First-principles data

## free-standing wurtzite (P6_3mc) ZnO(10-10) slab with 3 cation layers, before adsorption
r2SCAN+rVV10 results
remark: not checked against measurements
surface stress fxx (x along the 3.23 Å cell edge, tensile > 0): -1.63 N/m
surface stress in the in-plane direction orthogonal to the 3.23 Å edge of the surface cell (positive values tensile): -1.31 N/m
magnitude of the surface stress fxy (x along the 3.23 Å cell edge): 0.00 N/m